Crystal  System  Theory  Remark  Result
amorphous HfO2 with 6.7 OH per 100 Å² of surface  reaction OH* + Hhfac → hfac* + H2O (Hhfac = hexafluoroacetylacetone (enol)), slab cell with a surface area of 1.19 nm²  ωB97M-V//r2SCAN+rVV10  not checked against measurements; one patch of a glass that a learned potential made  reaction energy from the separated reactants to the separated products, with the surface annealed -1.10 eV
HfAl2O5 (amorphous)  reaction Al-O + NH3 → Al-NH2 + H-O of one molecule with one Al-O bond, single typical site, bond length 1.79 Å, target Al coordination: 4 O, leaving O coordination: 1 Al and 2 Hf, angles to the bond at O: 120°, 128°  r2SCAN+rVV10  this method missed its lab check on reaction energies; a learned potential made the glass; other bonds change too; the search is unsure in glasses with a metal; the attacked bond doesn't fully break  reaction energy relative to the gas-phase molecule and the pristine glass (negative = exothermic) 1.50 eV
phosphosilicate glass with one P to eight Si (modelled as Si32P4O74)  reaction P-O + NH3 → P-NH2 + H-O of one molecule with one P-O bond, at one 1.58 Å bond picked for a low transition state, with the attacked P bonded to 4 O, and the leaving O to 2 P at an angle of 132° to the bond  r2SCAN+rVV10  this method missed its lab check on reaction energies; the glass is a bond-switching model  reaction energy relative to the gas-phase molecule and the pristine glass (negative = exothermic) -0.21 eV
reaction Mo(N(CH3)2)2(NH2)* → Mo(HN(CH3)2)(N(CH3)2)(NH)* on Mo/N-terminated β-Mo2N(001)  -  optB88-vdW//rev-vdW-DF2  this method puts whole depositions too far uphill  reaction energy with each species adsorbed separately 0.23 eV
bare W(110)  reaction benzaldehyde → C7H5O* + H* (by C-H scission), 1.13 nm² cell  RPBE//r2SCAN+rVV10  not checked against measurements  reaction energy before product desorption, relative to the separated reactants, with the surface annealed -2.46 eV
the reaction HCO* → CH* + O* on Rh(111)  -  r2SCAN+rVV10//rev-vdW-DF2  not checked against measurements; the slab's lower magnetic state isn't used  reaction energy with each species adsorbed separately -0.52 eV
amorphous SiO2 with 4.1 OH per 100 Å² of surface  reaction OH* + EtOH → OEt* + H2O (EtOH = ethanol), slab cell with a surface area of 1.45 nm²  r2SCAN+rVV10  not checked against measurements; one patch of a glass that a learned potential made; the gaseous product is hardly bound there; the slab has a lower form  ΔE_rxn (separated reactants → adsorbed products) -0.18 eV
elementary step MoOCl4* + B* ⟶ MoOCl3* + BCl* on B-precovered Mo(110) at 23.2 B per nm²  lateral cell area: 1.12 nm²  r2SCAN+rVV10//rev-vdW-DF2  this method puts whole depositions too far uphill; an adsorbed state may be short-lived  reaction energy with each species adsorbed separately -1.56 eV
decomposition of surface-bound CF2O to surface-bound CF2 and oxygen adatom on Co(0001)  -  optB88-vdW//rev-vdW-DF2  not checked against measurements  reaction energy with each species adsorbed separately -0.31 eV
amorphous Al2O3 with 7.2 OH per nm²  reaction [C6H6N]* + MoOF4 → F* + [C6H6N]MoOF3 at a full inhibitor layer of aniline (bound by aniline + OH* → C6H6N* + H2O; 4.5 per nm²), 1.11 nm² cell  HSE06-D3(BJ)//r2SCAN+rVV10  not checked against measurements; in the adsorbed product the ligand only bridges to the surface; one patch of a glass that a learned potential made; the slab has a lower form  ΔE_rxn (separated reactants → adsorbed products) -0.90 eV
*CH2C → *CHC + *H on CoSi2(111) (Si-terminated)  -  r2SCAN+rVV10//rev-vdW-DF2  not checked against measurements  reaction energy with each species adsorbed separately -0.08 eV
surface dissociation step CH3CHCH* + * → CH3CCH* + H* on Al/Ir-terminated IrAl(110)  -  optB88-vdW//rev-vdW-DF2  not checked against measurements  reaction energy with each species adsorbed separately -0.57 eV
amorphous Si3N4 with 4.3 NH2 and 4.3 NH per nm²  reaction [C5HF6O2]* + MoCl5 → Cl* + [C5HF6O2]MoCl4 at a full inhibitor layer of hexafluoroacetylacetone (enol) (bound by Hhfac + NH2* → C5HO2F6* + NH3; 1.7 per nm²), less one molecule per cell,, 1.16 nm² cell  HSE06-D3(BJ)//r2SCAN+rVV10  not checked against measurements; its edge-sharing tetrahedra may be unusually reactive; one patch of a glass that a learned potential made; other bonds change too; the slab has a lower form  ΔE, separated reactants → separated products -0.15 eV
Cl-covered Si(001)-2×1 with rebonded SB steps  reaction SiH2(g) + Cl* → SiH2Cl* (insertion in a surface bond) at a surface Si atom that is rebonded to a step, 4.73 nm² cell  HSE06-D3(BJ)//r2SCAN+rVV10 with a ωB97M-V cluster correction  not checked against measurements; a structure isn't fully relaxed; other bonds change too; the product isn't quite the equation's  reaction energy with the separated reactants as the zero of energy, to the product -0.93 eV
bare Cu(111) slab  reaction SiPh(OMe)3 → C9H13O3Si* + H* (by C-H scission; SiPh(OMe)3 = trimethoxy(phenyl)silane), slab cell with a surface area of 1.48 nm²  rev-vdW-DF2//r2SCAN+rVV10  not checked against measurements  ΔE_rxn (separated reactants → adsorbed products) -0.14 eV
surface dissociation step CH2* + * → CH* + H* on Al/Ni-terminated NiAl(110)  -  r2SCAN+rVV10//rev-vdW-DF2  not checked against measurements  reaction energy with each species adsorbed separately -0.42 eV